Computed values

CrTiZr2Hf4N4 (space group Imm2)
functional: HISS
remark: doubtful: the cell and its end members may not have kept one structure
energy of mixing from Hf2ZrTiN2 and Hf2ZrCrN2 in the Amm2 structure: -0.257 meV/atom